DFT results

| compound | functional | resistance-area product [fΩ m²] |
|---|---|---|
| a Σ13(320) grain boundary in Cu with O in hole 3 | LDA (SIESTA, on a learned potential's structure, single-ζ) | 0.712 |
| Cu Σ3(110) twist GB with a V_Cu vacancy (tight site) | r²SCAN (CP2K, on a learned potential's structure, mesh ang: 28, transmission mesh ang: 130) | 0.133 |
| Cu Σ5(310) grain boundary with substitutional S at the tight site | LDA (CP2K, on a learned potential's structure) | 0.726 |